Within r2SCAN+rVV10 with HSE06 band edges, interstitial H in MgCdSn2As4 (I-4) (in the growth that favours it most) is found to have an E_form (E_F at midgap) of 1.25 eV. Within r²SCAN, the (02-21) surface of Rh3Se8 (R-3) (ending in 3 Se over Se) is found to have a work function of 5.7 eV.